DFT results

Ga-Zn-O in the amorphous phase (Ga:Zn at. ratio 1:2), Ga atom (with a share of the trapped electrons; neighbours O at 1.89, 1.89 and 2.06 Å; nearest metal Zn at 2.52 Å; 1.95 Å from the defect) at an O vacancy (charge 0; the missing O was bonded to 2 Ga and 1 Zn; nearest metals Zn at 1.5 Å, Ga at 1.9 Å, Ga at 2.4 Å, Zn at 3.2 Å and Zn at 3.4 Å) | r²SCAN (remark: not checked against measurements; a learned potential made the glass; with the core hole its sign may differ) | initial-state Ga 1s core-level shift (CLS) from the mean Ga binding energy in the defect-free film -0.01 eV | Ga 1s binding energy shift in the initial-state approximation, relative to the same atom without the defect -0.21 eV
alpha-alumina, La-vacancy pair (La_Al–v_O), net spin 1 μB at charge +1 and 0 μB at charge 0 | HISS (remark: such values missed their lab check) | Franck–Condon energy E_FC in final charge state +1, from the ground-state geometry of initial charge state 0 1.51 eV | mean number of phonons emitted (Huang–Rhys factor) on relaxing in charge state +1 from the charge 0 geometry 27 | effective vibrational energy ħΩ of the charge +1 state along the +1/0 configuration coordinate 48 meV | Franck–Condon energy E_FC in final charge state 0, from the ground-state geometry of initial charge state +1 1.47 eV | mean number of phonons emitted (Huang–Rhys factor) on relaxing in charge state 0 from the charge +1 geometry 26 | effective vibrational energy ħΩ of the charge 0 state along the +1/0 configuration coordinate 48 meV
surface obtained by adding 13.5 F atoms per nm² to pristine Si(100) with tilted dimers in p(2×2) order, one impact of a neutral 50 eV Ar atom, incident at 55° from the normal, on a line that passes 1.98 Å from F 1.0 Å above the top and 0.81 Å from F 0.9 Å above the top, slab at 0 K, depths below the host's highest atom, negative above it | r2SCAN molecular dynamics (remark: the slab is thin for this impact; one trajectory, not a mean) | instantaneous penetration depth of the projectile at 26.2 fs -1.91 Å | instantaneous penetration depth of the projectile at 30.9 fs -1.61 Å | instantaneous penetration depth of the projectile at 44.8 fs -1.32 Å | instantaneous penetration depth of the projectile at 72.6 fs -2.19 Å | instantaneous penetration depth of the projectile at 92.5 fs -2.92 Å | instantaneous penetration depth of the projectile at 122.6 fs -4.09 Å
In-Ga-O in the amorphous phase (In:Ga at. ratio 1:5), O atom (neighbours Ga at 1.84 Å (which has 4 O), Ga at 1.87 Å (5 O), In at 2.39 Å (6 O)), defect-free, quenched sample 2, 1 eV broadening, energy scale calibrated to ZnO's measured peak | r2SCAN with a full core hole (remark: not checked against measurements; a learned potential made the glass) | O K-edge absorption cross section at the 1st of 2 peaks 1.13 Mb | absolute height of the 2nd of 2 peaks in the oxygen K-edge absorption spectrum 1.05 Mb
SiO2(0001) (α-quartz, 9.7 F per nm²) after adsorbing 4.2 HF per nm², reaction HF(g) → HF(surface, split or whole), 1.44 nm² cell | r2SCAN+rVV10 (remark: not checked against measurements; a rebuilt layer, which a real surface needn't reach) | average reaction energy from zero to this coverage -0.60 eV | average ΔE of reaction over the coverage range from 2.8 per nm² to the present coverage -0.60 eV
fluorinated bixbyite In2O3(111) with 3.4 F/nm², reaction In(OiPr)2* + F* + iPrOH(g) → In(OiPr)3* + HF(g) at a top In atom (originally bonded to 3 O and 3 F), 1.78 nm² cell | RPBE//r2SCAN+rVV10 (remark: not checked against measurements; a state may be metastable) | ΔE_uptake of the ligand 1.06 eV
baddeleyite-type hafnium oxide, Nb-Zr pair (Nb_Hf–Zr_Hf), charge 0, spin 1/2, about C1 symmetry, nucleus: Zr with 7 O at 2.04 to 2.27 Å, part of the defect, 3.92 Å from the atom with the most spin | r2SCAN on HSE06 geometries (remark: not checked against measurements) | ⁹¹Zr quadrupole coupling constant C_Q -23.0 MHz
fluorinated silica glass (SiOF) at 7 at.% F (simulated as Si36F8O68), reaction Si-O + HBr → Si-Br + H-O of one molecule with one Si-O bond, at one 1.63 Å bond picked for a low product, with the attacked Si bonded to 4 O, and the leaving O to 2 Si at an angle of 128° to the bond, in the product | r2SCAN+rVV10 (remark: the glass is a bond-switching model) | net Bader charge of the silicon atom under attack 3.15 e | net Bader charge on the departing O -1.47 e | atoms-in-molecules (AIM) net charge of the molecule's bromine -0.70 e | atoms-in-molecules (AIM) net charge of the transferred hydrogen 0.66 e
Al2SiO5 with an amorphous structure, one Ne atom, at one cell's lowest site, centred 2.95 Å from the nearest atom of the undisturbed glass, closest contact Ne to O 2.98 Å | rev-vdW-DF2 on r2SCAN+rVV10 geometries (remark: not checked against measurements; a learned potential made the glass; bonds of the glass change) | solution energy (relative to the free gas, negative if bound) -0.10 eV
isolated In adatom at the B-type step (triangular microfacet) on Pd(111) | transition-state theory on r2SCAN+rVV10 with PBEsol's prefactor (remark: this method missed its lab check on barriers; the slab's magnetism may be an artefact; only a scale, as the barrier is under 3 kT) | single-path rate of terrace migration by hopping at 250 °C 1.4e+11 s⁻¹ | single-path rate of terrace migration by hopping at 400 °C 2.3e+11 s⁻¹
the third transition state in the aqueous cleavage of the Si-O bond of SiF-O at a corner of the prism Si6O9, on the edge between its two triangles, whose other corners bear H (a cluster model of SiO2) by F⁻, 3 further explicit waters, etchant at 1 mol/L, associative path; at this point: Si-O breaks and 3 H transfers | ωB97M-V/SMD//B3LYP-D4 | Wiberg index of the scissile Si–O bond to the leaving group 0.39 | IAO partial charge of the central Si 1.88 e | net atomic charge of the leaving O from IAO population analysis -0.93 e
HfO2/Si(001), added P atom (bonded to 2 Si at 2.20 to 2.21 Å with an angle of 104°; 0.4 Å into the Si from the interface) at a Si dangling bond (backed by two Si and one O) with P in place of the Si (charge -2; 0.4 Å into the Si from the interface) in a stack | PBEsol ΔSCF on HSE06 geometries (remark: atoms' shifts narrowly missed their lab check; one small model of the interface; includes a wider rearrangement of the stack) | Si-VBM-referenced P 2p3/2 binding energy E_b with single-line calibration to experiment 127.30 eV
amorphous HfO2 on amorphous SiO2, O atom (bonded to 3 Hf at 2.06 to 2.12 Å; 3.6 Å from the defect's centre; 2.0 Å into the amorphous HfO2 from the interface) at an O vacancy with added H (charge +1; at the interface) in a stack | PBEsol ΔSCF on HSE06 geometries (remark: atoms' shifts narrowly missed their lab check; one small model of the interface) | O 1s core-level shift with respect to the mean binding energy in the interior of a-HfO2 without the defect 0.36 eV | initial-state component of the O 1s binding-energy shift, referenced to the average peak position inside the pristine a-HfO2 0.31 eV | O 1s final-state shift, referenced to the mean peak position in the interior of the pristine amorphous HfO2 0.05 eV
1L-GaSe on polar 1L-In2Te3 (α-In2Se3 type), 2×2 on √3×√3 cells, rotated by 30°, the polar layer strained to fit, the polar layer's dipole away from GaSe, which lies on its sixfold side | optB86b-vdW (remark: not checked against measurements) | VBM relative to the vacuum level above -5.557 eV | conduction band edge with respect to the vacuum level above the slab -4.876 eV
gas-phase abstraction reaction of SiCl(CH3)3 with NH2 to give SiCl(CH2)(CH3)2 and NH3 | ωB97M-V//ωB97X-D3(BJ) | ΔH_rxn at 298 K -20.8 kJ mol⁻¹ | Gibbs free energy of reaction at 100 °C and 1 bar -26.5 kJ mol⁻¹ | Gibbs free energy of reaction at 200 °C and 1 bar -27.9 kJ mol⁻¹ | Gibbs free energy of reaction at 300 °C and 1 bar -29.2 kJ mol⁻¹ | Gibbs free energy of reaction at 400 °C and 1 bar -30.6 kJ mol⁻¹
γ-InSe in space group R3m with As on 6.25% of its Se sites, N(As) = 1.1×10²¹ cm⁻³, bulk layered crystal, periodic array of neutral dopants, site beside 3 In (in its layer's lower half, along z), at the undoped r2SCAN+rVV10 lattice, site symmetry 3m, no spin-orbit coupling | LAK on r2SCAN+rVV10 geometries (remark: the same calculation in HSE06 missed its lab check; another form is close in energy, and other methods may prefer it) | calculated band gap change of the undoped host at the same hole concentration in a jellium background 0.022 eV | absorption-edge blueshift for the pristine host with as many holes and a uniform compensating background 0.899 eV | optical effective mass of the undoped host with the same number of holes in a jellium background 0.680 m₀ | unscreened plasma frequency ħω_p (undoped host, same hole density, compensating jellium) 1.47 eV
hexagonal La2O3(0001), initially bare, with 0.8 O per nm² each replaced by 2 Cl, 1.20 nm² cell | r2SCAN+rVV10 | E_vac(modified) − E_vac(unmodified), each relative to the potential deep in the slab 0.66 eV
gas-phase dissociative ionization e⁻ + Pt(CO)2(py) → Pt(CO)(py) + CO⁺ + 2 e⁻, py: pyridine | ωB97M-V//ωB97X-D3(BJ) (remark: not checked against measurements) | reaction threshold energy from thermochemistry at 0 K 14.78 eV
reaction N2H4* → 2 NH2* on Ru(0001) precovered with 1.3 cod per nm², 1.59 nm² cell, cod: 1,5-cyclooctadiene | harmonic transition-state theory on rev-vdW-DF2 (remark: this method missed its lab check on clean surfaces' barriers) | log10(k_f/s⁻¹) at 200 °C 11.1 | log10(k_f/s⁻¹) at 300 °C 11.5 | log10(k_f/s⁻¹) at 400 °C 11.8 | log10(k_rev/s⁻¹) at 300 °C, per site at unit coverages -4.7
rock-salt magnesium oxide, Ga-Ga pair (Ga_Mg–Ga_Mg), in its lowest form at each charge | HSE (remark: the pair may not be bound; not checked against measurements) | lowest eigenvalue of the elastic dipole tensor in charge state -2, with the Fermi level at the VBM (positive for lattice expansion) 26.7 eV | intermediate principal double-force moment of the defect (elastic dipole, positive = expansive), charge -2, Fermi level at the top of the valence band 30.4 eV | largest principal value of the elastic dipole tensor in charge state -2 with the Fermi level at the VBM (positive for lattice expansion) 35.9 eV
β-Si3N4(0001) with 6.0 NH2 and 6.0 NH per nm² after 4.0 NH2 per nm² were exchanged for F, one impact of a neutral 25 eV Ar atom, incident along the normal, aimed at a point 0.1 Å from the highest Si atom, on a line that passes 0.54 Å from H 0.8 Å above the top and 0.95 Å from N at the top, slab at 0 K, depths below the host's highest atom, negative above it | r2SCAN molecular dynamics (remark: one trajectory, not a mean) | instantaneous penetration depth of the projectile at 45.4 fs -0.04 Å | instantaneous penetration depth of the projectile at 46.9 fs 0.00 Å | instantaneous penetration depth of the projectile at 86.9 fs -0.51 Å | instantaneous penetration depth of the projectile at 102.6 fs -1.06 Å | instantaneous penetration depth of the projectile at 117 fs -1.61 Å | instantaneous penetration depth of the projectile at 144 fs -2.68 Å
Si4O5N2 with an amorphous structure, reaction Si-N + HCl → Si-Cl + H-N of one molecule with one Si-N bond, at one 1.73 Å bond picked as typical, with the attacked Si bonded to 2 O and 2 N, and the leaving N to 3 Si at angles of 123° and 125° to the bond, in the product | r2SCAN+rVV10 (remark: a learned potential made the glass; the attacked bond doesn't fully break) | d(Si–N) between the attacked and leaving atoms 2.08 Å | interatomic distance from the attacked Si center to the Cl of the reacting molecule 2.13 Å | distance between the Cl of the molecule and the transferred H 3.68 Å | leaving N–transferred H separation 1.03 Å
4H-SiC (P63mc), B on C's site next to Mg on Si's site, 4H polytype, charge -2, spin 1/2, on the quasi-cubic site of C and the quasi-cubic site of Si, about C3v symmetry, nucleus: B with 3 Si at 1.89 to 1.90 Å and 1 Mg at 2.21 Å, part of the defect and with the most spin | r2SCAN on HSE06 geometries | C_Q(¹¹B) 2.29 MHz | spin density integrated over the atom's Voronoi cell 0.532 electrons
clean (110) surface of IrO2, etch step SF6(g) → 3 F (each on 1 Ir) + SF3 (on 1 O) (SF6 breaking its S-F bond), 1.20 nm² cell | r2SCAN+rVV10 | change in zero-point energy on adsorption, before reaction 0.02 eV
the aqueous cleavage of the Ga-O bond of Ga(OH)2(H2O)-OZn(OH)(H2O)2 (a cluster model of an oxide of In, Ga, Zn or Sn, such as IGZO or ITO) by oxalic acid, 3 further explicit waters, etchant at 1 mol/L, a path on which the metal first binds the new group | ωB97M-V/SMD//B3LYP-D4 (remark: this method missed its lab check; no saddle was found, so a constrained structure stands in for it; in ωB97M-V/SMD it lies below a neighboring minimum, so is no barrier from that side; includes the metal's uptake of water; the metal may hold too few waters; forms with a further bridge, which can be much lower, were left out) | Gibbs free energy change ΔG on going from the separated reactants to the second TS (Ga–O bond formation) at 25 °C -64.1 kJ mol⁻¹
near-interface Al-O bond (regular, non-defective) in the Al2O3/InAs(001) stack with the In-terminated substrate, 2.4 Å into the amorphous Al2O3 from interface 1, the upper cation-terminated (001) face of InAs against Al2O3, total charge 0, reaction: among the atoms of Al-O + H2, a step that breaks O-Al, O-Al, Al-O, Al-O, Al-O, Al-O and H-H and forms In-H, Al-O, Al-O, O-Al and O-H | r²SCAN (remark: one path at one site in one model; not checked against measurements) | initial-state energy relative to the isolated neutral site and gas-phase H2 0.44 eV | final-state energy, E_FS, with the bare neutral site and H2 in the gas phase as the energy zero 0.60 eV
the gas-phase dissociative electron attachment e⁻ + ZrCl3(dmae) → ZrCl3⁻ + dmae, dmae: 2-dimethylaminoethoxo | PBE0-D3(BJ)//ωB97X-D3(BJ) (remark: not checked against measurements; a ground state's spin is unsure) | reaction threshold energy from thermochemistry at 0 K 4.04 eV
hydroxylated monoclinic ZrO2(-111), with 4.5 bridging OH per nm², surface Zr atom (bonded to 6 O, and to Cl of the adsorbate; 1.7 Å below the adsorbate-free surface's top heavy atom) beside reacted HfCp2Cl2 (split into C10H10ClHf (on O) and Cl (on Zr)), coverage 0.75 per nm² | HSE06 ΔSCF on r2SCAN+rVV10 geometries (remark: its lab check passed, but had no case like this; its calibration, in a metal, may not carry over; other products may be lower; less sure for a transition metal in a compound) | binding energy E_b of the zirconium 3d5/2 level with respect to the vacuum level of the surface without adsorbates (calibrated to one measured line) 186.23 eV
S-adsorbed Cu(100) (θ = 1.0 S/nm², initially adsorbate-free surface), 1.01 nm² cell | rev-vdW-DF2//r2SCAN+rVV10 (remark: r2SCAN+rVV10 missed its lab check on level shifts) | electron work function 4.92 eV | work function change relative to the unmodified surface 0.17 eV
amorphous-state ZrF4, reaction ZrI3* + F* + SiI4(g) → ZrI4* + SiFI3(g) at a top Zr atom (originally bonded to 6 F), 1.39 nm² cell | RPBE//r2SCAN+rVV10 (remark: not checked against measurements; one site of one small amorphous model) | ΔE_uptake of the ligand -1.63 eV
the aqueous cleavage of the B-O bond of B(OH)F-OSi(OH)3 (a cluster model of borosilicate glass) by HF with HCl, 3 further explicit waters, etchant at 1 mol/L, its parts already together, associative path | ωB97M-V/SMD//B3LYP-D4 (remark: this method missed its lab check; no saddle was found, so a constrained structure stands in for it) | electronic energy change from the separated reactants to the third transition state, in which the B–O bond is cleaved and H is transferred -54.1 kJ mol⁻¹
uncovered (111) face of aluminum, loss peak (mostly the antisymmetric C-H stretch of CH3 bonded to Si) in the infrared difference spectrum (after less before, reacting groups only, field normal to the surface, 20 cm-1 line width) of the step SiMe3* → SiMe2* + Me* (earlier: SiMe3(NMe2) dissociates at its bond to NMe2), 1.1 nm² cell | r2SCAN+rVV10 (remark: not checked against measurements; the product may have lower forms) | per-cell reduction in infrared intensity I_IR, from peak height as a single-line equivalent 19 km/mol